DFT results

crystal; space group; case; method; remark; result; experiment
HfTa2C3; I4/mmm; [100] axis strained by +1.6%, remaining dimensions unchanged; DFT-PBEsol; -; "DOS near EF (about ±0.2 eV) 0.290 states/eV per atom; E_strained − E_unstrained 5.016 meV per atom; uniaxial stress σ (positive in tension) 8.714 GPa"; -
BaCaNb2O6; P4/mmm; -; DFT (r2SCAN); doubtful; DOS near EF (about ±0.2 eV) 0.253 states/eV per atom; -
alpha-Sn; Fd-3m; uniaxial strain ε = +1.6% along [001]; DFT-PBE; -; "DOS near EF (about ±0.2 eV) 0.091 states/eV per atom; E_strained − E_unstrained 0.977 meV per atom; uniaxial stress σ (positive in tension) 0.572 GPa"; -
C15 ZrFe2; Fd-3m; -; optB88-vdW; -; "DOS near EF (about ±0.2 eV) 1.028 states/eV per atom; electron spin polarization in an energy window around EF -19.12 %; largest local spin magnetic moment μ_spin 1.641 μB"; ordered moment = 1.56 μB (MgCu2 type, for Fe)
Ni3AuCu2Sn2; Pm; +2.4% isotropic strain within the (001) plane; DFT-PBEsol; -; "DOS near EF (about ±0.2 eV) 0.540 states/eV per atom; E_strained − E_unstrained 9.423 meV per atom; ⟨σ∥⟩ (tension positive) 4.476 GPa"; -
ordered Hf0.25Ti0.75N; Cmmm; +2% isotropic strain within the (001) plane; DFT-PBEsol; -; "DOS near EF (about ±0.2 eV) 0.439 states/eV per atom; E_strained − E_unstrained 13.44 meV per atom; ⟨σ∥⟩ (tension positive) 10.83 GPa"; -
Si4C3Ge; Cm; shear strain of +1.2% between the [100] and [010] directions; DFT-PBEsol; -; DOS near EF (about ±0.2 eV) 0.146 states/eV per atom; -
WReTe4; P-6m2; at 6 GPa; DFT (r2SCAN); -; DOS near EF (about ±0.2 eV) 0.536 states/eV per atom; -
CoRhAl4; R-3m; -; DFT (LDA); -; DOS near EF (about ±0.2 eV) 0.501 states/eV per atom; -
Ag3In3SnSb; Pm; +2.4% isotropic strain within the (010) plane; r²SCAN+rVV10; doubtful; DOS near EF (about ±0.2 eV) 0.351 states/eV per atom; -
Cd3PSb; Pmm2; -; DFT (r2SCAN); -; DOS near EF (about ±0.2 eV) 0.160 states/eV per atom; -
TiOCl; -; sheet; DFT (LDA); -; DOS near EF (about ±0.2 eV) 0.471 states/eV per atom; -